Calculated properties

formula, space group, system, theory, remark, result
Hf1 O8 Ti2 W1, P-4m2, "Nb_{W}, on 1 of 4 sublattice sites", DFT (r2SCAN), -, electronic DOS in a window of about ±0.4 eV centered on the Fermi energy 0.301 states/eV per atom
Pt1 S2 Se8 Sn4, P3m1, "Sn_{S}⁰ (next to 3 Pt), 45 atoms per supercell, pure elements as reference", vdW-DF2, doubtful: it includes the strain energy of another functional's geometry, E_f 1.29 eV
MgZr4InC2, P-6m2, "Zn substituting for In, 1 in 4", hybrid DFT (HSE06), -, substitution energy 0.99 eV
Fe2 Ni1 Pd1, I4/mmm, "(100) face, 9.0 Å thick film", rMS-RPBEl, -, net spin moment 1.77 μB per atom
Cu3 Mg2 Ni1, R-3m, "Zn_{Mg}, on 1 of 8 sublattice sites", hybrid DFT (HSE06), -, substitution energy 0.35 eV
dihafnium sulfide, P6_3/mmc, "(11-20) face, 5.0 Å thick film", DFT (PBEsol), -, electronic DOS in a window of about ±0.2 eV centered on the Fermi energy 1.122 states/eV per atom
Al1 Cu3 Nb2, P6_3/mmc, -, r2SCAN+D3(BJ), -, electronic DOS in a window of about ±0.4 eV centered on the Fermi energy 0.783 states/eV per atom; spin polarization near EF -41.56 %; largest local magnetic moment (spin contribution) 0.618 μB
C4 Hf1 Zr4, I4/m, "(001) face, 9.3 Å thick film", DFT (r2SCAN), doubtful, electronic DOS in a window of about ±0.2 eV centered on the Fermi energy 0.327 states/eV per atom